AgSb$_4$Te$_7$ in P-3m1 by r²SCAN+rVV10 → shear modulus G 15.2 GPa, E 39.5 GPa, ν 0.30, ρ$_{calc}$ 6.61 g/cm^3, bulk modulus under hydrostatic loading 31.6 GPa, universal anisotropy index A^U 0.71
Eu$_2$MgWO$_6$ in I4/m by r2SCAN → electron DOS effective mass 2.5 m_e, effective density of states in the conduction band at 300 K 9.8e+19 per cm³, separation between the lowest conduction band and the next one of the same spin 0.00 eV, spin splitting between the conduction band edges 0.15 eV, valence-band hole effective mass 34 m_e, density of states effective mass of holes 25 m_e
Fr$_2$K$_2$OI$_2$ in I4/mmm by HSE06 → theoretical smallest direct gap 2.36 eV, theoretical band gap with SOC 2.34 eV, theoretical direct gap E$_g$,dir with spin-orbit coupling included 2.34 eV
PoCl in C2/m by r²SCAN shifted to the HSE06 gap with spin–orbit coupling → theoretical blueshift of the absorption onset from the bandgap 0.13 eV, direct-transition absorption onset at α = 10 × 10⁴ cm⁻¹ 1.37 eV, linear absorption coefficient (direct transitions, 589 nm) 28 per μm, ideal PCE at 0.5 μm absorber thickness (direct transitions only) 27.3 %